Task: estimate the r²SCAN result for Sc2AgSi2 (P4/mbm).
Answer: formation energy -0.66 eV/atom

Task: estimate the r²SCAN result for the (100) BaPdSi surface (P213).
Answer: work function 2.90 eV

Task: estimate the r²SCAN result for the (001) Ca4Ag3Zn surface (Pmm2).
Answer: adsorption energy of O by r2SCAN -1.571 eV, adsorption energy of OOH by r2SCAN 1.34 eV and adsorption energy of O less that of OOH by r2SCAN -2.91 eV

Q: What does r²SCAN+rVV10 give for As2OS2 (P4/nmm)?
A: The formation energy is -0.30 eV/atom.

Q: What does BEEF-vdW, on RPBE's structures give for the (122) W3Mn3B4 surface (Amm2)?
A: The adsorption energy of H by BEEF-vdW is -0.70 eV, the adsorption energy of N by BEEF-vdW is -1.28 eV and the adsorption energy of H less that of N by BEEF-vdW is 0.57 eV.

Task: estimate the GGA-PBEsol result for Cu16Cd7ZnO32 (I-4).
Answer: shear modulus 53 GPa and Young's modulus 141 GPa

Task: estimate the r²SCAN+rVV10 result for the (12-34) surface of Sc3Cu2Ga (P-3m1).
Answer: work function 3.55 eV

Q: What does r²SCAN give for the (110) HfZrRu2 surface (Fm-3m)?
A: The work function is 4.27 eV.

Q: What does r²SCAN give for Cd5Se4S (R3m)?
A: The volume is 28.1 Å³/atom.

Q: What does r²SCAN give for the (110) HgBeS2 surface (I-42d) (remark: on (110), nearest to Hg and S)?
A: The barrier to splitting gaseous H2 in r2SCAN is 0.826 eV, the energy of H2's fragments side by side in r2SCAN is 0.13 eV and the transition-state energy for splitting H2 in r2SCAN is 0.83 eV.

Task: estimate the the study of adsorption in HSE06 (starting from r²SCAN+rVV10's structures) result for the (001) CsAuTe2Se surface (C2/c) (remark: at this coverage).
Answer: adsorption energy of H by HSE06 0.56 eV

Task: estimate the r²SCAN result for ZrPd2Si2 (I4/mmm).
Answer: magnetic moment 0.00 μB/atom

Q: What does r²SCAN give for the (100) Bi2Fe4O9 surface (Pbam)?
A: The adsorption energy of whole H2O in r2SCAN is -0.92 eV.

Q: What does HSE give for Pb2TmSbO6 (R-3) (remark: 4f levels left out)?
A: The calculated least direct gap is 4.02 eV and the calculated band gap with spin-orbit coupling is 3.77 eV.

Task: estimate the GGA-PBEsol result for an O_i center in ScHf4N5 (R-3m).
Answer: binding energy of one added O atom 0.47 eV, volume that one added O atom takes up 11.6 Å³ and change of the cell's net moment with one O atom added 0.00 μB

Q: What does r²SCAN give for Hf7SnO16 (P1)?
A: The shear modulus is 92 GPa and the Young's modulus is 239 GPa.

Q: What does r²SCAN+rVV10 give for the (103) SrCu2As2 surface (I4/mmm)?
A: The work function is 3.80 eV.

Task: estimate the B3LYP result for Zn8In7AlP8S8 (R3m).
Answer: magnetic moment 0.00 μB/atom

Task: estimate the r²SCAN result for a (210) slab of SrH(OH) (P4/nmm).
Answer: surface energy 0.50 J/m2

Q: What does r²SCAN+rVV10 give for Rb2LiGaF6 (R-3m)?
A: The calculated band gap is 7.53 eV.

Q: What does r²SCAN give for the (231) TaW4 surface (I4/m)?
A: The surface energy is 3.78 J/m2.

Q: What does r²SCAN+rVV10 give for Sr3PtSb2 (Pnma)?
A: The bulk modulus is 43 GPa.

Task: estimate the HSE result for SrZn2O3 (Pmn21).
Answer: calculated band gap 3.24 eV

Q: What does r²SCAN give for the (001) ZrPd5Si surface (P4/mmm)?
A: The surface energy is 1.71 J/m2.